- gas-phase dissociation GeMeI → GeI + CH3: PBE0-D3(BJ)//ωB97X-D3(BJ) (remark: not checked against measurements) bond dissociation energy at 0 K 2.57 eV
- NH<sub>2</sub>/NH-terminated amorphous Si<sub>3</sub>N<sub>4</sub> (4.3 NH<sub>2</sub>/nm², 4.3 NH/nm²), bis(2,4-dimethylpentadienyl)ruthenium adsorbed, 1.16 nm² cell: transition-state theory on rev-vdW-DF2//r²SCAN+rVV10 (remark: not checked against measurements; one patch of a glass that a learned potential made; the slab has a lower form) k<sub>B</sub> T² d ln k<sub>des</sub>/dT for molecular desorption at 250 °C 0.62 eV, log10[k<sub>des</sub>,mol (s⁻¹)] at 150 °C 10.2, log10[k<sub>des</sub>,mol (s⁻¹)] at 250 °C 11.7, log10[k<sub>des</sub>,mol (s⁻¹)] at 350 °C 12.6
- amorphous In-Zn oxide (In:Zn = 5:1), O atom (bonded to 3 In; 3.10 Å from the defect) at interstitial H (charge -1; as a hydroxyl; nearest metals In at 2.6 Å, In at 2.7 Å, In at 2.8 Å, In at 2.9 Å and In at 2.9 Å): r2SCAN (remark: not checked against measurements; a learned potential made the glass; it may ionize in a larger cell; metals trap two of the electrons, and in HSE06 such forms are almost never as stable as charge +1; includes a lasting rearrangement of the glass; without the cell's charged background, about 0.2 eV higher per unit of positive charge; with the core hole its sign may differ) initial-state O 1s binding energy relative to the average for oxygen in the defect-free film 0.18 eV, ΔE<sub>B</sub>(O 1s, initial state) with respect to the same site in the defect-free cell -0.18 eV
- reaction MoO(OH)* → MoO* + OH* on Mo/Si-terminated tetragonal MoSi2(110): RPBE//rev-vdW-DF2 E<sub>a</sub> from the adsorbed reactant 1.73 eV
- amorphous In-Ga-Zn oxide (In:Ga:Zn = 2:1:2), Zn atom (bonded to 4 O at 1.91 to 1.99 Å), defect-free, quenched sample 2: HSE06 on r²SCAN geometries (remark: such values missed their lab check; a learned potential made the glass) C_Q(⁶⁷Zn) -16.9 MHz
- bilayer of H-MoSTe (S-Mo-Te from the bottom) on MoSe2 sliding from AbA BcB to AbA CaC stacking, sites lettered from the bottom, anions in capitals, strained to a common lattice: HSE06-D3(BJ) on r²SCAN+rVV10 geometries (remark: not checked against measurements) Δ(V<sub>vac</sub>,top − V<sub>vac</sub>,bottom) 126.7 mV, switchable 2D sheet polarization (half the size of the change in dipole per area normal to the plane) 0.561 pC/m
- one Al atom on free-standing monolayer 1H-MoS<sub>2</sub> with one S vacancy in the top face, under 4% biaxial tensile strain: r²SCAN+rVV10 (remark: not checked against measurements) penetration barrier from above, relative to the landing site 2.45 eV, bottom-to-top penetration barrier (E<sub>b</sub>) from the as-landed adsorbed state 1.63 eV
- CH<sub>2</sub>CH<sub>2</sub>OH* + O* → CHCH<sub>2</sub>OH* + OH* step on the (0001) surface of Ru: optB88-vdW//rev-vdW-DF2 (remark: the same calculation in rev-vdW-DF2 missed its lab check) E<sub>a</sub> relative to separately adsorbed reactants 1.47 eV
- 4H-SiC [P63mc], N on C's site next to a vacancy of Si, 4H polytype, charge 0, spin 3/2, on the hexagonal site of C and the quasi-cubic site of Si, about Cs symmetry: DD-PBE0 on HSE06 geometries (remark: a state with opposed spins is lower; not HSE06's ground state) total spin population on the C atoms 2.76 electrons, total spin population on the N atoms 0.05 electrons, total spin population on the Si atoms 0.19 electrons
- monoclinic HfO<sub>2</sub> [P2<sub>1</sub>/c, monoclinic], rhodium-for-hafnium substitution, net spin 0 μB at charge -1 and 1 μB at charge -2: HSE06 (remark: such values missed their lab check) lattice relaxation energy in charge state -1, starting from the relaxed structure of charge state -2 1.45 eV, mean number of phonons emitted (Huang–Rhys factor) on relaxing in charge state -1 from the charge -2 geometry 33, energy of the effective phonon mode at charge -1, 1D configuration coordinate for the -1/-2 transition 39 meV, lattice relaxation energy in charge state -2, starting from the relaxed structure of charge state -1 1.29 eV, mean number of phonons emitted (Huang–Rhys factor) on relaxing in charge state -2 from the charge -1 geometry 35, energy of the effective phonon mode at charge -2, 1D configuration coordinate for the -1/-2 transition 32 meV
- electron-induced cleavage of a free SiH<sub>3</sub>SiH molecule into neutral SiH, the SiH<sub>3</sub>⁺ fragment ion and 2 outgoing electrons: B2GP-PLYP-D3(BJ)//ωB97X-D3(BJ) (remark: not checked against measurements) minimum energy thermochemically required for the reaction at 0 K 10.58 eV
- single gas-phase pair of neutral Na and Rh atoms, lowest electronic state found, relative to the separate atoms: scalar-relativistic PBE0 (remark: not checked against measurements) interaction energy ΔE<sub>int</sub> at 1.8 Å 2.102 eV, interaction energy ΔE<sub>int</sub> at 2 Å 0.483 eV, interaction energy ΔE<sub>int</sub> at 2.2 Å -0.521 eV, interaction energy ΔE<sub>int</sub> at 2.4 Å -1.015 eV
- SiO2 on Si(001) (model 2), O atom (bonded to 2 Si at 1.62 Å with an angle of 132°; 3.2 Å from the defect's centre; 4.8 Å into the amorphous SiO2 from the interface) at interstitial H (charge -1; 3.8 Å into the amorphous SiO2 from the interface) in a stack: r²SCAN ΔSCF on HSE06 geometries (remark: atoms' shifts narrowly missed their lab check; one small model of the interface) O 1s chemical shift from the average binding energy in the bulk-like region of the amorphous SiO<sub>2</sub> in the absence of the defect -0.56 eV
- single gas-phase pair of neutral Se and Rh atoms, lowest electronic state found, relative to the separate atoms: scalar-relativistic ωB97M-V (remark: not checked against measurements) interaction energy ΔE<sub>int</sub> at 1.3 Å 38.89 eV, interaction energy ΔE<sub>int</sub> at 1.4 Å 22.94 eV, interaction energy ΔE<sub>int</sub> at 1.5 Å 12.82 eV, interaction energy ΔE<sub>int</sub> at 1.6 Å 6.357 eV, interaction energy ΔE<sub>int</sub> at 1.8 Å -0.284 eV, interaction energy ΔE<sub>int</sub> at 2 Å -2.614 eV
- diamond cubic Si, carbon–zinc complex (C<sub>i</sub>–Zn<sub>Si</sub>), charge -1, spin 1/2, about C2v symmetry, nucleus: Si with 4 Si at 2.37 to 2.46 Å, 3.84 Å from the atom with the most spin, mean of 2 alike: HSE06 (remark: a lower, rearranged state exists) Voronoi spin population of the atom 0.002 electrons, integrated s spin density inside the atomic PAW sphere -0.001 electrons, integrated p spin density inside the atomic PAW sphere -0.001 electrons
- amorphous In-Ga-Zn-O (In:Ga:Zn = 10:1:1), O atom (neighbours Ga at 1.88 Å (which has 5 O), In at 2.18 Å (5 O), In at 2.31 Å (7 O); 2.91 Å from the defect) at an O vacancy holding two H (charge 0; as two H on metals; the missing O was bonded to 3 In and 1 Zn; nearest metals In at 2.1 Å, In at 2.2 Å, Zn at 2.3 Å, In at 3.1 Å and In at 3.2 Å): LAK on r²SCAN geometries (remark: such values missed their lab check; a learned potential made the glass) ¹⁷O quadrupolar coupling constant C_Q 3.66 MHz, EFG asymmetry parameter η 0.24
- wurtzite-type CoO(0001) surface with a bridging OH coverage of 5.7 nm⁻² (model of the native oxide of Co), reaction Ru(EtCp)2 → C14H17Ru* + H* (by C-H scission, and then H2O leaves to the gas; Ru(EtCp)2 = bis(ethylcyclopentadienyl)ruthenium) at a full inhibitor layer of acetylacetone (enol) (bound by Hacac + OH* → C5H7O2* + H2O; 2.8 per nm²), 1.40 nm² cell, gas at 10 Pa: transition-state theory on r²SCAN+rVV10 (remark: not checked against measurements; from a constrained structure, not a true saddle; other bonds change too; the highest top is that of the by-product's leaving; the true top may be higher; with estimated vibrations) log10 of net reaction events per site per second at 150 °C, disregarding competing reactions -31.3, log10 of net reaction events per site per second at 250 °C, disregarding competing reactions -25.6, log10 of net reaction events per site per second at 350 °C, disregarding competing reactions -21.6
- one Ni adatom on freestanding perfect 1H-WSe<sub>2</sub> monolayer with the in-plane lattice expanded by 4% biaxially: r²SCAN+rVV10 (remark: this method missed its lab check) E<sub>b</sub> at the lowest-energy site, relative to the free atom (positive = bound) 3.42 eV, energy at the top of the pass-through barrier, relative to the atom far from the sheet -2.47 eV, formation energy at the most stable site, referenced to bulk Ni 1.43 eV, transition-state energy for passing through the sheet, relative to bulk Ni 2.38 eV
- bare NiAl(110), reaction aniline → NHPh* + H* (by N-H scission), 0.92 nm² cell: r²SCAN+rVV10 (remark: this method missed its lab check on barriers) activation barrier relative to the adsorbed state 1.08 eV, energy of the transition state with respect to the separated reactants -0.02 eV
- Co [P63/mmc], randomly placed interstitial N atoms, 6.2 per 100 lattice sites, begun with parallel moments, atoms at rest, averaged over directions: PBEsol + Kubo-Greenwood (remark: not checked against measurements; functionals differ widely on it) spin-resolved residual resistivity for spin aligned with the starting magnetization 94 micro-ohm cm, single-spin-channel residual resistivity ρ<sub>0</sub> (spin antiparallel to the initial magnetisation) 89 micro-ohm cm
- amorphous Al2O3 with 7.2 F per nm², C atom (bonded to H, 2 C and N; one of 2 alike) of intact adsorbed SiH3(NiPr2), coverage 0.90 per nm²: PBEsol ΔSCF on r²SCAN+rVV10 geometries (remark: not checked against measurements; one small patch, and a learned potential made the glass; the surface is metastable, as it has a lower form; a bond of the surface opens) core-level C 1s binding-energy shift (relative to C bonded to H, N and 2 C in gaseous SiH3(NiPr2)) 0.88 eV
- In-Ga-O in the amorphous phase (In:Ga at. ratio 3:1), metal with a share of the trapped electrons at an O vacancy holding one H (charge -1; with two electrons trapped on metals): LAK ΔSCF on r²SCAN geometries (remark: not checked against measurements; a learned potential made the glass; without the cell's charged background, about 0.2 eV higher per unit of positive charge; most sites may ionize in a larger cell; some sites include a lasting rearrangement of the glass; most sites are probably less stable than at charge +1) mean shift in In 3d core-electron binding energy (ΔCEBE) across 11 sites where the atom is indium, measured from that element's average in the defect-free film -0.49 eV, lowest In 3d chemical shift from the mean indium binding energy in the defect-free film (11 sites where the atom is indium) -0.84 eV, shift in In 3d core-electron binding energy (ΔCEBE) from the In average of the film without defects, maximum of 11 indium sites 0.23 eV
- elementary step SiH<sub>3</sub>N(CH<sub>3</sub>)<sub>2</sub>* + * → N(CH<sub>3</sub>)<sub>2</sub>* + SiH<sub>3</sub>* on Si-terminated CoSi<sub>2</sub>(111): optB88-vdW//rev-vdW-DF2 (remark: not checked against measurements) ΔE<sub>r</sub> (each adsorbed species calculated separately) -0.43 eV
- gaseous BCl(PH3)⁻, doublet, rearranged, anion of: chloro(phosphine)boron: ωB97X-D3(BJ) ZPE 0.794 eV, min. harmonic vib. freq. 99 cm^-1, max. harmonic vib. freq. 2534 cm^-1
- gaseous GeCl2, name: germanium dichloride: ωB97M-V//ωB97X-D3(BJ) (remark: not checked against measurements) adiabatic IE 10.13 eV, E(neutral) − E(anion) with both at the neutral equilibrium geometry 1.13 eV, EA (adiabatic) 1.42 eV, anion vertical electron detachment energy (VEDE) 1.63 eV
- α-cristobalite SiO<sub>2</sub>(101) terminated by 4.9 non-geminal single silanol groups per nm², reaction O-Hf(NEtMe)3* + O3 → O-Hf(NEtMe)2(NMeCHMe-OOOH)* (oxidant's insertion; following O-H* + Hf(NEtMe)4 → O-Hf(NEtMe)3* + HNEtMe; the grafted Hf is bonded to one O and one OH of the surface), 1.63 nm² cell: RPBE//r²SCAN+rVV10 (remark: not checked against measurements; an electron probably moves on adsorption; its electronic state is in doubt; the surface has already gained unpaired spins) adsorption energy before reaction (negative if bound) -0.65 eV
- gas-phase dissociative ionization e⁻ + RuCpMe → RuMe + Cp⁺ + 2 e⁻: ωB97M-V//ωB97X-D3(BJ) (remark: not checked against measurements; unsure, as CCSD(T) disagrees) minimum energy thermochemically required for the reaction at 0 K 12.18 eV
- low-density amorphous InGaZnO<sub>4</sub> (4.75 g/cm³), O atom (of a hydroxyl; neighbours Zn at 2.11 Å (which has 3 O), In at 2.16 Å (5 O), Ga at 2.28 Å (5 O); H at 0.965 Å; 0.97 Å from the defect) at interstitial H (charge -1; as a hydroxyl; nearest metals Zn at 2.6 Å, In at 2.7 Å, Ga at 2.7 Å, Zn at 2.8 Å and Ga at 2.9 Å): LAK ΔSCF on r²SCAN geometries (remark: a learned potential made the glass; metals trap two of the electrons, and in HSE06 such forms are almost never as stable as charge +1; includes a lasting rearrangement of the glass; without the cell's charged background, about 0.2 eV higher per unit of positive charge) XPS chemical shift ΔE<sub>b</sub> of the O 1s level relative to its mean in the defect-free film 1.42 eV
- bare TiN(100), ordered monolayer of the carboxylic acid C5H10O2 (R-COOH → RCOO* + ½ H2, R = butyl), 4.48 molecules per nm², 2 per cell: optB88-vdW on rev-vdW-DF2 geometries (remark: not checked against measurements) monolayer formation energy per molecule from the uncoated substrate and the vapor (negative values favorable) -2.87 eV
- anatase TiO<sub>2</sub>, manganese-for-titanium substitution: DD-RSH-CAM (remark: less sure for a partly filled d or f shell; a charge may not be stable; this method missed its lab check) (3+/2+) defect level above the top of the valence band 1.13 eV, (3+/2+) defect level below the bottom of the conduction band 3.53 eV, (2+/1+) defect level above the top of the valence band 1.15 eV, (2+/1+) defect level below the bottom of the conduction band 3.51 eV
- abstraction Ga(C<sub>2</sub>H<sub>5</sub>)<sub>3</sub>(g) + OH(g) → Ga(C<sub>2</sub>H<sub>4</sub>)(C<sub>2</sub>H<sub>5</sub>)<sub>2</sub>(g) + H<sub>2</sub>O(g): transition-state theory with Eckart tunneling on PBE0-D3(BJ)//ωB97X-D3(BJ) (remark: in ωB97M-V at 300 °C it's limited by collisions, so only an upper bound; overstated, as the saddle lies below the reactants) log₁₀ of the rate coefficient in cm³ molecule⁻¹ s⁻¹ at 100 °C in the high-pressure limit -9.2, log₁₀ of the rate coefficient in cm³ molecule⁻¹ s⁻¹ at 200 °C in the high-pressure limit -9.2, log₁₀ of the rate coefficient in cm³ molecule⁻¹ s⁻¹ at 300 °C in the high-pressure limit -9.2, log₁₀ of the rate coefficient in cm³ molecule⁻¹ s⁻¹ at 400 °C in the high-pressure limit -9.1
- the reaction MoCl4* + Al* → MoCl3* + AlCl* on Mo(110): harmonic transition-state theory on optB88-vdW//rev-vdW-DF2 (remark: the same calculation in rev-vdW-DF2 missed its lab check on barriers; the saddle is only one stage's, and another may be higher; DFT didn't follow the whole path) log10(k<sub>f</sub>/s⁻¹) at 200 °C, per site at unit coverages 7.2, log10(k<sub>f</sub>/s⁻¹) at 300 °C, per site at unit coverages 8.3, log10(k<sub>f</sub>/s⁻¹) at 400 °C, per site at unit coverages 9.0, log10 of the reverse reaction rate per site in s⁻¹ at unit coverages and 300 °C 12.2